Simulation summary

crystal & space group & method & remark & result \\
\hline
orthorhombic C10H4AgN2S8 & Pnnm, orthorhombic & r²SCAN+rVV10 & - & reflectance at a wavelength of 450 nm 17 %; reflectance at a wavelength of 550 nm 14 %; reflectance at a wavelength of 633 nm 12 %; reflectance at a wavelength of 650 nm 11 % \\
orthorhombic Ti3NiIr2Zn2Al & Amm2, orthorhombic & r²SCAN & - & V/N 14 A^3/atom \\
Y4Ru2CuZn & R-3m & r²SCAN & - & g(E_F) 0.64 per eV per atom \\
Pd4Pt3Cu2 & C2/m & r²SCAN & - & ΔH_f -0.1 eV/atom \\
orthorhombic Ca2IrPtGe4 & Amm2, orthorhombic & r²SCAN & metallic, and in good metals electrons carry most of the heat & B/G ratio 2.32; P-wave velocity V_P 3.85 km s⁻¹; transverse elastic wave velocity v_t 2.02 km s⁻¹; average sound velocity 2.25 km s⁻¹; Debye temp. 250 K; minimum lattice contribution to the thermal conductivity 0.61 W/m-K \\
monoclinic C9H13NO2S & P21, monoclinic & r²SCAN+rVV10 & - & elastic tensor component C11 17.6 GPa; elastic tensor component C12 12.0 GPa; elastic tensor component C13 8.3 GPa; elastic tensor component C22 19.9 GPa; elastic tensor component C23 5.3 GPa; elastic tensor component C33 28.7 GPa \\
orthorhombic Hf6MnZn5 & Immm, orthorhombic & r²SCAN & - & bandgap calculated with spin–orbit coupling (SOC) 0.00 eV \\
tetragonal ScVAu4 & P4/mmm, tetragonal & r²SCAN & - & Sc 3d orbital occupancy per atom 1.9; normalized first moment of the occupied Sc 3d projected density of states about E_F -2.83 eV; V 3d orbital occupancy per atom 3.9; normalized first moment of the occupied V 3d projected density of states about E_F -1.44 eV; Au 5d orbital occupancy per atom 9.6; normalized first moment of the occupied Au 5d projected density of states about E_F -4.96 eV \\
tetragonal NbPdGa & I4mm, tetragonal & r²SCAN & - & interband contribution to ε_2 at 3 eV 17; interband contribution to ε_2 at 5 eV 13 \\
tetragonal CaTiAs & P4/nmm, tetragonal & r²SCAN & metallic, and in good metals electrons carry most of the heat & B/G ratio 1.36; P-wave velocity V_P 5.63 km s⁻¹; transverse elastic wave velocity v_t 3.43 km s⁻¹; average sound velocity 3.79 km s⁻¹; Debye temp. 408 K; minimum lattice contribution to the thermal conductivity 0.91 W/m-K \\
monoclinic AgMn3I8 & C2/m, monoclinic & r²SCAN+U+rVV10 & - & magnetisation μ_0M 0.41 T; electron spin polarisation at ε_F 73 % \\
ZnCoSi2O6 & C2/c & r²SCAN+U & - & main component V_zz of the EFG tensor at Zn -9.49 ×10²¹ V/m²; electric field gradient asymmetry η at the zinc nucleus 0.34; size of the Zn NMR quadrupolar coupling C_Q 28.0 MHz; maximum zinc nuclear quadrupole resonance (NQR) frequency 8.22 MHz; main component V_zz of the EFG tensor at Co 9.50 ×10²¹ V/m²; electric field gradient asymmetry η at the cobalt nucleus 0.42 \\